SevenNet-0 (machine-learned potential) predicts that hexagonal N3Nb2Ti (P-6m2) has a mean atomic volume of 11 Å³/atom.
LAK predicts that HfNb5C3N3 (P3m1) has a density of states N(E) averaged over approximately EF ± 0.4 eV of 0.298 states/eV per atom.
TASK predicts that SrV2O5 (P21/m) has a largest on-site spin moment of 1.097 μB.
HSE predicts that a (10-11)-oriented surface of trigonal BaBi2O6 (P-31m) (11.1 Å thin film) has an EA of 5.2 eV.
HISS gives the (100) surface of CdC4N2H4Cl2 (C2/m) (5.8 Å film) an EA of 3.6 eV.
EAM (force field) gives Ti4Cu2AlPt3 (Amm2) a bulk modulus of 135 GPa.
vdW-DF-cx gives a Zn dopant on a Bi site (Zn_Bi) in trigonal Bi2O6Sr (P-31m) (1 out of 6) a net spin magnetization integrated over the cell of 3 μB and a largest on-site spin moment of 0.403 μB.
GGA-PBEsol predicts that ScZr2Fe (Pnma) has a density of states N(E) averaged over approximately EF ± 0.4 eV of 1.097 states/eV per atom.